First-principles data

Ru(cyclo[CCHCHCHCH])(C2H5)(CO)2 surface species on (10-15)-oriented ruthenium by rev-vdW-DF2 => r_max(C–O), adsorbate-internal bonds 1.25 Å
MoHCp(CO)3 adsorbed on Mo(110) by rev-vdW-DF2 (remark: some starts fell apart, so it may be short-lived) => r_max(C–O), adsorbate-internal bonds 1.36 Å, adsorbate Mo–H bond length 1.92 Å
W(CO)4 adsorbate on the silicon-terminated (112) face of tetragonal-phase WSi2 by rev-vdW-DF2 => r_max(C–O), adsorbate-internal bonds 1.40 Å
Ti(CH3CH(CH3)O)3(CH3C(CH3)O) adsorbed on Al-terminated Al3Ti(110) by rev-vdW-DF2 => r_max(C–O), adsorbate-internal bonds 1.50 Å
Ti(CH3CH(CH3)O)3N adsorbed on N/Ti-terminated TiN(100) by rev-vdW-DF2 => r_max(C–O), adsorbate-internal bonds 1.43 Å, adsorbate Ti–N bond length 1.81 Å
Ru(CH3C(O)CC(CH3)O)(acac) adsorbed on Ru/Si-terminated CsCl-type RuSi(110), acac: acetylacetonate by rev-vdW-DF2 => r_max(C–O), adsorbate-internal bonds 1.51 Å, adsorbate Ru–C bond length 2.04 Å
Rh(C2H4)2(acac) adsorbed on Rh(211) precovered with 11.2 B per nm², 1.78 nm² cell, acac: acetylacetonate by rev-vdW-DF2 => r_max(C–O), adsorbate-internal bonds 1.38 Å
Ir(CH3C(O)CHC(CH2)O)(acac) adsorbed on Al/Ir-terminated IrAl(110), acac: acetylacetonate by rev-vdW-DF2 => r_max(C–O), adsorbate-internal bonds 1.39 Å, r_max(Ir–O), adsorbate-internal bonds 2.04 Å
Co(CO)3(NO) adsorbed on the Co/Si-terminated CoSi(100) surface by rev-vdW-DF2 (remark: a pose with a barely broken bond is lower; some starts fell apart, so it may be short-lived) => r_max(C–O), adsorbate-internal bonds 1.17 Å, adsorbate Co–N bond length 1.83 Å, adsorbate N–O bond length 1.35 Å
SiClOC(CH3)(CHC(CH3)(O)) adsorbed on Ni/Si-terminated NiSi(010) (axes b < a < c) by rev-vdW-DF2 => r_max(C–O), adsorbate-internal bonds 1.54 Å, adsorbate O–Si bond length 1.93 Å, adsorbate Si–Cl bond length 2.10 Å
Ir(CH2CCH2)(CO)3/IrSi(011), Si-terminated, axes b < a < c by rev-vdW-DF2 => r_max(C–O), adsorbate-internal bonds 1.19 Å
Mo(CO)5 surface species on tetragonal MoSi2(110) with Mo and Si in the outermost layer by rev-vdW-DF2 (remark: a pose with a barely broken bond is lower; some starts fell apart, so it may be short-lived) => r_max(C–O), adsorbate-internal bonds 1.30 Å
Co(CH2CHCH)(CO)3 adsorbed on the Al/Co-terminated CoAl(110) surface by rev-vdW-DF2 (remark: the program warned about an electronic state; some starts fell apart, so it may be short-lived) => r_max(C–O), adsorbate-internal bonds 1.19 Å
SiIOC(CH3)(CHC(CH3)(O)) adsorption on Si-terminated CoSi2(111) by rev-vdW-DF2 => r_max(C–O), adsorbate-internal bonds 1.45 Å, adsorbate O–Si bond length 1.66 Å, adsorbate Si–I bond length 2.48 Å
Mo(NH)(CO)4 adsorbed on the Mo/N-terminated (001) surface of β-Mo2N by rev-vdW-DF2 (remark: some starts fell apart, so it may be short-lived) => r_max(C–O), adsorbate-internal bonds 1.34 Å, adsorbate Mo–N bond length 2.12 Å
adsorbed Rh(CH2CCH2)(CO)2 on the Si-terminated (011) surface of MnP-type RhSi (axis convention b < a < c) by rev-vdW-DF2 => r_max(C–O), adsorbate-internal bonds 1.18 Å